DFT results

| Formula | Symmetry | Case | Theory | Adsorption energy of H by RPBE [eV] | Adsorption energy of S by RPBE [eV] | Adsorption energy of H less that of S by RPBE [eV] |
|---|---|---|---|---|---|---|
| antifluorite Mg2Sn | Fm-3m | (111) surface | RPBE | 0.83 | -0.58 | 1.41 |